Computed values

With ωB97M-V//ωB97X-D3(BJ), we obtain for the gas-phase dissociation Fe(OAc)3⁻ → Fe(OAc)2⁻ (rearranged) + OAc (remark: not checked against measurements) a dissociation energy at 0 K of 4.57 eV.
Calculations on the gas-phase dissociation Se(NH2)(OtBu)⁻ → Se(OtBu)⁻ + NH2 with ωB97M-V//ωB97X-D3(BJ) (remark: not checked against measurements) yield a dissociation energy at 0 K of 1.01 eV.